When trigonal MgMn₂P₂ (magnesium manganese phosphide) (space group P3̄m1, #164) is calculated with HSEsol (remark: doubtful), the volume is 18.6 Å³ per atom. We ran r2SCAN+D3(BJ) on rhombohedral YAl₃O₆ (yttrium aluminum oxide) (space group R3, #146) and found that its lowest optical phonon at the zone centre (negative if imaginary) is 165.9 cm⁻¹, its mean electronic relative permittivity is 3.481, its long-wavelength refractive index (mean over directions) is 1.866 and its birefringence (extraordinary less ordinary index) is -0.040. When TiSiC2 (space group R3m) (at 3 GPa) is calculated with r2SCANh, the theoretical smallest direct gap is 2.230 eV. We ran DFT-PBEsol on monoclinic ScGe₂SbSeS₄ (space group Cm, #8) (remark: doubtful) and found that its mean electronic relative permittivity is 19.39 and its long-wavelength refractive index (mean over directions) is 4.403. When monoclinic CuAu₃F₈ (copper gold fluoride) (space group C2/m, #12) is calculated with r2SCAN+rVV10, the largest spin moment on one atom is 0.687 μB and the energy of mixing from AuF2 and CuF2 in the Cmce structure is -10.92 meV/atom. When hexagonal BaLaIn₄ intermetallic (space group P6/mmm, #191) is calculated with MACE-MPA-0 (machine-learned potential), the volume is 31.9 Å³ per atom. We ran DFT-HSE06 on AuNiS2 (space group R-3m) and found that its volume is 17.3 Å³ per atom. We ran PET-OMat-S (machine-learned potential) on GaAl6P7 (space group I-4m2) and found that its bulk modulus is 81 GPa. We ran DFT-PBEsol on tetragonal CdAu₂Al intermetallic (space group P4/mmm, #123) (remark: without LO-TO splitting) and found that its top optical phonon is 172 cm⁻¹. When tetragonal RbLiMgSe₂ (rubidium lithium magnesium selenide) (space group I4̄m2, #119) is calculated with DFT-r2SCAN, the static permittivity is 8.6. We ran MACE-MPA-0+D3(BJ) (machine-learned potential) on monoclinic Na₂AcLuSe₄ (sodium actinium lutetium selenide) (space group P2/m, #10) and found that its volume is 26.1 Å³ per atom. When Ca3Al3Si2TaO14 (space group P321) is calculated with DFT-PBEsol, the volume is 11.8 Å³ per atom. We ran r2SCAN+D3(BJ) on monoclinic Bi₃SbS₃Te₃ (space group Pm, #6) (uniaxial [010] strain of -1.6%) and found that its theoretical smallest direct gap is 0.690 eV. We ran DFT-r2SCAN on Rb2CuAgZn2Se4 (space group C2/m) (-0.8% uniaxial strain along [100]) and found that its volume is 26.8 Å³ per atom. We ran DFT-HSE06 on cubic LiScC (lithium scandium carbide) (space group F4̄3m, #216) and found that its theoretical band gap is 1.73 eV. When monoclinic Nb₂Ta₃ intermetallic (space group C2/m, #12) is calculated with SevenNet-0 (machine-learned potential), the energy of formation is -0.01 eV per atom.